Simulation summary

compound  symmetry  system  method  remark  result
TaN  P-6m2  I trapped at a vacancy of Ta, I next to 6 N and 8 Ta  DFT (r2SCAN)  not checked against measurements; the small cell strains the interstitial, raising its energy  interstitial I–vacancy binding energy without zero-point correction (positive = attractive) 10.45 eV; binding energy Eb between the vacancy and the I interstitial (zero-point vibrations included, positive if binding is favourable) 10.47 eV
OsAl  Pm-3m  I trapped at a vacancy of Os, I next to 8 Al and 6 Os  PBEsol on rescaled r2SCAN geometries  not checked against measurements; the lowest interstitial has a host atom off its site, which may take a high barrier to reach; the small cell strains the interstitial, raising its energy  interstitial I–vacancy binding energy without zero-point correction (positive = attractive) 7.29 eV; Eb(I–vacancy) for interstitial I (positive = bound, incl. r²SCAN ZPE) 7.30 eV